DFT results

Q: What does HSE06 hybrid DFT give for Se on C's site in C in Fd-3m (charge -1, spin 1/2, about Cs symmetry, nucleus: Se with 4 C at 1.84 to 1.87 Å, part of the defect and with the most spin) (remark: this charge is never the stable one; probably depends on the cell's size; the isotropic part lacks core polarization; in a test radical the isotropic part was over 25% off the all-electron value)?
A: The isotropic ⁷⁷Se hyperfine coupling a is 10.8 MHz and the axial ⁷⁷Se hyperfine coupling b (A∥ = a + 2b) is 131 MHz.